DFT results

NaAlGe (space group P4/nmm), r2SCAN structure by HSE06 => product ρλ of resistivity and mean free path (constant mean free path, along a) 77.0 ×10⁻¹⁶ Ω m², product ρλ of resistivity and mean free path (constant mean free path, along c) 911 ×10⁻¹⁶ Ω m², product ρλ of resistivity and mean free path (constant mean free path, from the conductivity's mean over directions) 111 ×10⁻¹⁶ Ω m²
ScRuSi (space group P-62m), r2SCAN structure by LAK => product ρλ of resistivity and mean free path (constant mean free path, along a) 267 ×10⁻¹⁶ Ω m², product ρλ of resistivity and mean free path (constant mean free path, along c) 13.9 ×10⁻¹⁶ Ω m², product ρλ of resistivity and mean free path (constant mean free path, from the conductivity's mean over directions) 37.8 ×10⁻¹⁶ Ω m²
half-Heusler MgAuSn, r2SCAN-relaxed structure by r²SCAN + SOC => product ρλ of resistivity and mean free path (constant mean free path) 12.7 ×10⁻¹⁶ Ω m²
CaNiGe2 (calcium nickel germanide) (space group Cmcm), r2SCAN-relaxed structure, c < a < b by PBEsol => product ρλ of resistivity and mean free path (constant mean free path, along a) 13.0 ×10⁻¹⁶ Ω m², product ρλ of resistivity and mean free path (constant mean free path, along b) 19.0 ×10⁻¹⁶ Ω m², product ρλ of resistivity and mean free path (constant mean free path, along c) 10.1 ×10⁻¹⁶ Ω m², product ρλ of resistivity and mean free path (constant mean free path, from the conductivity's mean over directions) 13.1 ×10⁻¹⁶ Ω m²
LaMg4Cu intermetallic (space group P-62m), r2SCAN-relaxed structure by r²SCAN + SOC => product ρλ of resistivity and mean free path (constant mean free path, along a) 36.6 ×10⁻¹⁶ Ω m², product ρλ of resistivity and mean free path (constant mean free path, along c) 9.90 ×10⁻¹⁶ Ω m², product ρλ of resistivity and mean free path (constant mean free path, from the conductivity's mean over directions) 19.3 ×10⁻¹⁶ Ω m²
ScRe2O6 (scandium rhenium oxide) (space group P21/c), r2SCAN-optimized geometry with lattice parameters b < c < a by r²SCAN + SOC => product ρλ of resistivity and mean free path (constant mean free path, from the conductivity's mean over directions) 29.5 ×10⁻¹⁶ Ω m²
YPdGa2 (space group Cmcm), r2SCAN structure, axes a < c < b by r²SCAN + SOC => product ρλ of resistivity and mean free path (constant mean free path, along a) 13.9 ×10⁻¹⁶ Ω m², product ρλ of resistivity and mean free path (constant mean free path, along b) 17.7 ×10⁻¹⁶ Ω m², product ρλ of resistivity and mean free path (constant mean free path, along c) 16.8 ×10⁻¹⁶ Ω m², product ρλ of resistivity and mean free path (constant mean free path, from the conductivity's mean over directions) 16.0 ×10⁻¹⁶ Ω m²
hexagonal rhodium monoboride by TASK (remark: not checked against measurements) => product ρλ of resistivity and mean free path (constant mean free path, along a) 22.1 ×10⁻¹⁶ Ω m², product ρλ of resistivity and mean free path (constant mean free path, along c) 13.5 ×10⁻¹⁶ Ω m², product ρλ of resistivity and mean free path (constant mean free path, averaged over directions) 18.3 ×10⁻¹⁶ Ω m²
MnP-type NiSi (space group Pnma) by PBEsol (remark: not checked against measurements) => product ρλ of resistivity and mean free path (constant mean free path, along a) 10.8 ×10⁻¹⁶ Ω m², product ρλ of resistivity and mean free path (constant mean free path, along b) 12.9 ×10⁻¹⁶ Ω m², product ρλ of resistivity and mean free path (constant mean free path, along c) 14.6 ×10⁻¹⁶ Ω m², product ρλ of resistivity and mean free path (constant mean free path, averaged over directions) 12.6 ×10⁻¹⁶ Ω m²
YZn3 (space group Pnma), r2SCAN structure, axes b < a < c by LAK => product ρλ of resistivity and mean free path (constant mean free path, along a) 16.2 ×10⁻¹⁶ Ω m², product ρλ of resistivity and mean free path (constant mean free path, along b) 14.3 ×10⁻¹⁶ Ω m², product ρλ of resistivity and mean free path (constant mean free path, along c) 24.8 ×10⁻¹⁶ Ω m², product ρλ of resistivity and mean free path (constant mean free path, from the conductivity's mean over directions) 17.4 ×10⁻¹⁶ Ω m²
Laves phase KBi2, r2SCAN-relaxed structure by PBEsol (remark: without dispersion, so weakly bound layers or chains may lie too far apart) => product ρλ of resistivity and mean free path (constant mean free path) 14.7 ×10⁻¹⁶ Ω m²
Li2RhGa (space group F-43m), r2SCAN structure by HSE06 => product ρλ of resistivity and mean free path (constant mean free path) 9.48 ×10⁻¹⁶ Ω m²
orthorhombic osmium diboride, relaxed using the r2SCAN functional, a the shortest axis and b the longest by PBEsol => product ρλ of resistivity and mean free path (constant mean free path, along a) 17.4 ×10⁻¹⁶ Ω m², product ρλ of resistivity and mean free path (constant mean free path, along b) 12.6 ×10⁻¹⁶ Ω m², product ρλ of resistivity and mean free path (constant mean free path, along c) 16.0 ×10⁻¹⁶ Ω m², product ρλ of resistivity and mean free path (constant mean free path, from the conductivity's mean over directions) 15.1 ×10⁻¹⁶ Ω m²
CaZn2Al2 intermetallic (space group I4/mmm) by r2SCAN (remark: not checked against measurements) => product ρλ of resistivity and mean free path (constant mean free path, along a) 11.4 ×10⁻¹⁶ Ω m², product ρλ of resistivity and mean free path (constant mean free path, along c) 12.6 ×10⁻¹⁶ Ω m², product ρλ of resistivity and mean free path (constant mean free path, averaged over directions) 11.8 ×10⁻¹⁶ Ω m²
Hf2In5 intermetallic (space group P4/mbm), r2SCAN-relaxed structure by r2SCAN => product ρλ of resistivity and mean free path (constant mean free path, along a) 45.7 ×10⁻¹⁶ Ω m², product ρλ of resistivity and mean free path (constant mean free path, along c) 10.5 ×10⁻¹⁶ Ω m², product ρλ of resistivity and mean free path (constant mean free path, from the conductivity's mean over directions) 21.5 ×10⁻¹⁶ Ω m²
LuCoGa5 intermetallic (space group P4/mmm), r2SCAN-relaxed structure by r2SCAN => product ρλ of resistivity and mean free path (constant mean free path, along a) 13.8 ×10⁻¹⁶ Ω m², product ρλ of resistivity and mean free path (constant mean free path, along c) 26.4 ×10⁻¹⁶ Ω m², product ρλ of resistivity and mean free path (constant mean free path, from the conductivity's mean over directions) 16.4 ×10⁻¹⁶ Ω m²
BaCdGe (space group P63/mmc), r2SCAN structure by HSE06 (remark: its Fermi surface is small, so slight doping could change this greatly) => product ρλ of resistivity and mean free path (constant mean free path, along a) 321 ×10⁻¹⁶ Ω m², product ρλ of resistivity and mean free path (constant mean free path, along c) 855 ×10⁻¹⁶ Ω m², product ρλ of resistivity and mean free path (constant mean free path, from the conductivity's mean over directions) 406 ×10⁻¹⁶ Ω m²
La3Ni2B2N3 (space group I4/mmm), r2SCAN-relaxed structure by HSE06 => product ρλ of resistivity and mean free path (constant mean free path, along a) 11.7 ×10⁻¹⁶ Ω m², product ρλ of resistivity and mean free path (constant mean free path, along c) 38.1 ×10⁻¹⁶ Ω m², product ρλ of resistivity and mean free path (constant mean free path, from the conductivity's mean over directions) 15.2 ×10⁻¹⁶ Ω m²
CaBe2Ge2-type SrPt2As2, r2SCAN-relaxed structure by LAK => product ρλ of resistivity and mean free path (constant mean free path, along a) 11.6 ×10⁻¹⁶ Ω m², product ρλ of resistivity and mean free path (constant mean free path, along c) 47.0 ×10⁻¹⁶ Ω m², product ρλ of resistivity and mean free path (constant mean free path, from the conductivity's mean over directions) 15.5 ×10⁻¹⁶ Ω m²
YAu2 intermetallic (space group I4/mmm), r2SCAN-relaxed structure by PBEsol => product ρλ of resistivity and mean free path (constant mean free path, along a) 16.9 ×10⁻¹⁶ Ω m², product ρλ of resistivity and mean free path (constant mean free path, along c) 14.0 ×10⁻¹⁶ Ω m², product ρλ of resistivity and mean free path (constant mean free path, from the conductivity's mean over directions) 15.8 ×10⁻¹⁶ Ω m²
Pd5In3 (space group Pbam), r2SCAN structure, axes c < a < b by r2SCAN => product ρλ of resistivity and mean free path (constant mean free path, along a) 17.1 ×10⁻¹⁶ Ω m², product ρλ of resistivity and mean free path (constant mean free path, along b) 16.7 ×10⁻¹⁶ Ω m², product ρλ of resistivity and mean free path (constant mean free path, along c) 14.0 ×10⁻¹⁶ Ω m², product ρλ of resistivity and mean free path (constant mean free path, from the conductivity's mean over directions) 15.8 ×10⁻¹⁶ Ω m²
Laves phase Mg2Cu3Si, r2SCAN-relaxed structure by LAK => product ρλ of resistivity and mean free path (constant mean free path, along a) 20.6 ×10⁻¹⁶ Ω m², product ρλ of resistivity and mean free path (constant mean free path, along c) 9.29 ×10⁻¹⁶ Ω m², product ρλ of resistivity and mean free path (constant mean free path, from the conductivity's mean over directions) 14.6 ×10⁻¹⁶ Ω m²
Sr3Rh8B6 (strontium rhodium boride) (space group Fmmm), crystal structure from r²SCAN, cell edges a, b, c in order of increasing length by r²SCAN + SOC => product ρλ of resistivity and mean free path (constant mean free path, along a) 21.0 ×10⁻¹⁶ Ω m², product ρλ of resistivity and mean free path (constant mean free path, along b) 24.3 ×10⁻¹⁶ Ω m², product ρλ of resistivity and mean free path (constant mean free path, along c) 21.7 ×10⁻¹⁶ Ω m², product ρλ of resistivity and mean free path (constant mean free path, from the conductivity's mean over directions) 22.3 ×10⁻¹⁶ Ω m²
hexagonal tantalum disilicide, r2SCAN-relaxed structure by PBEsol => product ρλ of resistivity and mean free path (constant mean free path, along a) 19.4 ×10⁻¹⁶ Ω m², product ρλ of resistivity and mean free path (constant mean free path, along c) 20.1 ×10⁻¹⁶ Ω m², product ρλ of resistivity and mean free path (constant mean free path, from the conductivity's mean over directions) 19.6 ×10⁻¹⁶ Ω m²